Computed values

SrRh3Zn2 (P6/mmm) by hybrid DFT (HSE06) → calculated bandgap energy 0.00 eV
RbKSc2S4 (P-6m2), neutral S vacancy (site 2 of 2), 32-atom cell by mBEEF → total spin moment m_s of the cell 0.021 μB, largest local spin magnetic moment μ_spin 0.002 μB
Sc6ZrSe8 (I4/mmm), S substituting for Se (6-fold site), 1 in 16 by DFT-LDA → near-Fermi-level density of states (DOS, window half-width ≈ 0.4 eV) 0.489 states/eV per atom
LaNbPO (#129), (100) surface, 6.0 Å film by DFT (PBEsol) → surface energy 1.63 J/m2
PtPd3Au2 (P4/mmm), (110) surface, 11.9 Å film by DFT (r2SCAN) → avg. NN distance r_NN 2.763 angstrom, z_max − z_min of the slab's atomic positions 10.07 angstrom, closest atom–atom distance 2.687 angstrom
AuSn (#62), (100) surface, 13.0 Å film by hybrid DFT (HSE06) → calculated bandgap energy 0.00 eV; vs lab value: bulk AuSn (B8_1, P63/mmc): band gap = 0 eV (a metal, no gap)
Fr2HgF2Cl2 (#139), (100) surface, 5.0 Å film by HISS → calculated bandgap energy 5.18 eV
Ti2Mo8Ge3Si3 (P1), neutral Ge vacancy (next to 2 Ge and 8 Mo), 32-atom cell by HSE12s → near-Fermi-level density of states (DOS, window half-width ≈ 0.4 eV) 0.421 states/eV per atom
IrGe4 (#152), substitutional zinc on the germanium site (ZnGe) (site 2 of 3), 1 in 24 by r2SCAN+rVV10 → near-Fermi-level density of states (DOS, window half-width ≈ 0.4 eV) 0.263 states/eV per atom
In2GaAlSb4 (#38), substitutional zinc on the indium site (ZnIn), 1 in 8 by DFT (r2SCAN) → calculated largest spacing between adjacent energy levels near the Fermi level 0.273 eV, calculated ε(lowest unoccupied) − ε(highest occupied) 0.000 eV
tetragonal antiperovskite Li2HOCl, 2D sheet, 1 layer by SevenNet-l3i5+D3(BJ) (machine-learned potential) → formation energy per atom -1.63 eV/atom
NbS2, V substituting for Nb in a sheet, 1 in 12 by DFT (r2SCAN) (remark: doubtful) → work function 5.46 eV
ScCu6O8 (Fm-3m), neutral Sc vacancy, 60-atom cell, from the pure elements by DFT (PBEsol) → formation energy 11.19 eV
NiTa2O6 (#136), substitutional aluminum on the nickel site (AlNi), 1 in 4 by r2SCAN+rVV10 → total spin moment m_s of the cell 5 μB, largest local spin magnetic moment μ_spin 1.556 μB
CoPt3 (#221), substitutional beryllium on the cobalt site (BeCo), 1 in 8 by DFT (PBEsol) (remark: doubtful) → total spin moment m_s of the cell 18.96 μB
Ta4MoSi3C8 (#156), neutral carbon vacancy (VC) (site 1 of 8), 48-atom cell by DFT (r2SCAN) → average outward breathing displacement of the defect's nearest neighbours -0.162 angstrom, max. displacement of host atoms 0.528 angstrom
Mg15Y (P-6m2), In substituting for Mg (site 5 of 5), 1 in 30 by DFT (r2SCAN) → near-Fermi-level density of states (DOS, window half-width ≈ 0.4 eV) 0.448 states/eV per atom
Y8P3S4 (C2/m), neutral H interstitial, 30-atom cell by DFT-LDA → near-Fermi-level density of states (DOS, window half-width ≈ 0.4 eV) 0.361 states/eV per atom
SrPdAuSn2 (#129) by DFT (PBEsol) → mean atomic volume 23.4 Å3/atom
TaCo2NiSi5, (11-20) film, about 8 Å thick (on the ordered crystal's own axes) by DFT (PBEsol) → lattice constant a 6.593 angstrom, lattice parameter b 9.590 angstrom, avg. NN distance r_NN 2.285 angstrom, vertical distance between the top and bottom atoms 5.950 angstrom
Zr6MoAg (#12), (100) surface, 9.3 Å film by BEEF-vdW (remark: doubtful: it includes the strain energy of another functional's geometry) → surface energy 1.60 J/m2
Ge3Si13 (#5) by hybrid DFT (HSE06) → calculated largest spacing between adjacent energy levels near the Fermi level 0.992 eV, calculated ε(lowest unoccupied) − ε(highest occupied) 0.992 eV
RuCo2Ni2Al5 (#38), (010) surface, 8.0 Å film by vdW-DF2 → calculated bandgap energy 0.00 eV
AgIn2SbTe2 (#8), substitutional zinc on the indium site (ZnIn), 1 in 12 by DFT (r2SCAN) → ΔE_sub 0.19 eV
coesite (SiO2), substitutional zinc on the silicon site (ZnSi) (site 1 of 2), 1 in 8 by optPBE-vdW → total spin moment m_s of the cell 2 μB, largest local spin magnetic moment μ_spin 0.344 μB
wurtzite-stannite Ag2HgSnS4 by DFT (PBEsol) → mean atomic volume 23.9 Å3/atom
MgZrPd2 (#123), neutral palladium vacancy (VPd), 32-atom cell, from the pure elements by r2SCAN-L (remark: doubtful: it includes the strain energy of another functional's geometry) → formation energy 1.78 eV
LaLu3Cr4C2Si4 (#38) by DFT (PBEsol) → mean atomic volume 15.6 Å3/atom
MgCd2S2Se (#8) by r2SCAN-L → mean atomic volume 25.6 Å3/atom
CaRh2GeP (#107), (100) surface, 8.0 Å film by hybrid DFT (HSE06) → work function 3.95 eV
NbMo3S4Se4 (P-6m2), As substituting for Se (next to 3 Nb), 1 in 16 by HSE06+D3(BJ) → near-Fermi-level density of states (DOS, window half-width ≈ 0.4 eV) 0.161 states/eV per atom
CaLaNiCu (#38), (110) surface, 8.5 Å film by DFT (r2SCAN) → near-Fermi-level density of states (DOS, window half-width ≈ 0.2 eV) 0.712 states/eV per atom